## amorphous InGaZnO4 of low density (5.53 g/cm³), nearest metal to an H on metal at an O vacancy holding two H (charge 0)
LAK ΔSCF on r²SCAN geometries results
remark: not checked against measurements; a learned potential made the glass; some sites aren't minima in HSE06
site-averaged In 3d CLS (6 In sites, site BE minus mean In BE in the defect-free film): 0.06 eV
lower end of the range of In 3d binding-energy shifts ΔEb at 6 In sites (zero at the In mean of the film without defects): -0.18 eV
XPS binding-energy shift of In 3d from the indium average in the defect-free film (highest value among 6 sites where the probed atom is In): 0.18 eV
dispersion (1 s.d.) of indium 3d core-level shifts among the 6 such sites occupied by indium: 0.13 eV